We ran optB88-vdW on rev-vdW-DF2 geometries on an ordered monolayer of the thiol C10H5F17S (R-SH → RS* + ½ H2, R = 1H,1H,2H,2H-perfluorodecyl) on bare WC(0001), ending in W (remark: this kind of calculation missed its lab check) and found that its coverage Γ of lowest E per molecule (tested at 2.28, 2.73 and 3.42) is 2.73 molecules/nm².